First-principles data

At the HSE06 level, AlLuO8Ta2 in P2/m shows a computed band gap of 3.91 eV.

According to r²SCAN+D3(BJ), NaLi2AcP2 in P-3m1 has a formation energy of -1.11 eV/atom.

At the PBEsol level, VCuAl2 in P4/mmm shows a resistivity at 300 K of 9.2 μΩ cm.

At the PBEsol level, Al2BaZn2 in I4/mmm shows an elastic constant C33 of 85.91 GPa, an elastic constant C44 of 50.84 GPa, a Drude plasma energy (mean over directions) of 5.330 eV, a Drude plasma energy (in the basal plane) of 5.668 eV, a Drude plasma energy (along c) of 4.581 eV and a resistivity times mean free path, ρλ (mean over directions) of 13.25 10⁻¹⁶ Ω m².

At the PBEsol level, CsScTe2 in R-3m (remark: doubtful) shows a mean electronic relative permittivity of 8.551 and a long-wavelength refractive index (mean over directions) of 2.924.

According to PBEsol, BiBr4CdCl2In in C2 has a mean electronic relative permittivity of 4.664 and a long-wavelength refractive index (mean over directions) of 2.160.

At the r²SCAN level, B4NbTi in Pmmm (SL with (m, n) = (1, 1)) shows a resistivity at 300 K of 6.1 μΩ cm.

At the PBEsol level, Al4La3S12Y in Pm shows a lowest optical phonon at the zone centre (negative if imaginary) of 79.70 cm⁻¹, a mean electronic relative permittivity of 8.080 and a long-wavelength refractive index (mean over directions) of 2.842.

When Ag2CdSe4Sn (orthorhombic, Cmc21) is measured, the formation enthalpy is -300.8 kJ/mol (298 K, EMF). At the r²SCAN level, stannite Ag2CdSe4Sn shows a formation energy of -0.41 eV/atom.

At the WC level, Au4Nb in I4/m (-0.8% strain applied along the [001] axis) shows a density of states within about 0.2 eV of the Fermi level of 0.945 states/eV per atom.

According to HSE06, PbSiSn8 in I-4 has a density of states within about 0.2 eV of the Fermi level of 0.013 states/eV per atom, a shear modulus (Hill average) of 27.96 GPa, a Young's modulus (Hill average) of 69.49 GPa, an elastic constant C11 of 76.73 GPa, an elastic constant C12 of 26.43 GPa and an elastic constant C13 of 31.79 GPa.

At the PET-OMAD-S (machine-learned potential) level, MgPbSr2Te4 in P2/m shows a lowest optical phonon at the zone centre (negative if imaginary) of 37.86 cm⁻¹.

According to r²SCAN, MgS3Te2Zn4 in I-4m2 has a formation energy of -0.85 eV/atom.

According to SOGGA, AgHg2InS4 in I-42m has a lowest optical phonon at the zone centre (negative if imaginary) of 27.72 cm⁻¹.

According to AM05, PbSiGe2 in C2/m (+3% uniaxial strain along [010], other dimensions held) has a density of states within about 0.2 eV of the Fermi level of 0.079 states/eV per atom.

According to r²SCAN+D3(BJ), AgAuCaMg in Cm has a volume of 21.4 Å³/atom.